First-principles data

unsupported 6-cation-layer Hf0.5Zr0.5O2 (101) slab cleaved from the tetragonal P42/nmc phase, indexed on a 3.6 × 3.6 × 5.2 Å cell, Hf and Zr in alternate planes, with 2 H2O taken up on each face, doped with 2 N for O and 1 O vacancy per 45 Å² cell, dopants in the middle layers by LDA on r²SCAN+rVV10 geometries (remark: not checked against measurements) => solution energy (taking up NH3 and giving off H2O) 2.622 eV per N